First-principles data

r2SCAN run on Sn4S5Se3 (Cm), Cm order with 54% unlike pairs (remark: doubtful: it includes the strain energy of another functional's geometry) finished: energy measured from that of the Cm ordering with an unlike-pair fraction of 33% = -4.098 meV atom⁻¹
LDA run on Sn2S3Se (Cm), Cm chemical order, 38% hetero-pairs (remark: doubtful: it includes the strain energy of another functional's geometry) finished: energy measured from that of the Cm ordering with an unlike-pair fraction of 33% = 0.866 meV atom⁻¹